DFT results

- Ti5V2C2N5 in R3m, #160, +1.5% biaxial strain in the (0001) plane: PET-OMAD-S (machine-learned potential) average volume per atom 9.3 Å3/atom
- indium gallium nitride InGaN2 in P-4m2, #115: LDA average volume per atom 13.0 Å3/atom
- Au-Cu-Ag-Sn compound Au4CuAgSn6 in P3m1, #156: PBEsol average volume per atom 21.8 Å3/atom
- Pt-Ni compound PtNi2 in Cmmm, #65: MACE-MPA-0 (machine-learned potential) average volume per atom 12.6 Å3/atom
- Ag-Co-Al compound Ag2CoAl in P3m1, #156, at 2.5 GPa: MACE-MPA-0 (machine-learned potential) average volume per atom 15.0 Å3/atom
- CsPbBr2I in P4/mmm, #123, -1.6% uniaxial strain along [110]: PBEsol average volume per atom 43.3 Å3/atom
- MAX-phase Nb2CGe: vdW-DF-cx average volume per atom 14.1 Å3/atom
- Hf2Br3Cl3 in Cm, #8, +1% biaxial strain in the (001) plane: PBE+D3(BJ) average volume per atom 26.6 Å3/atom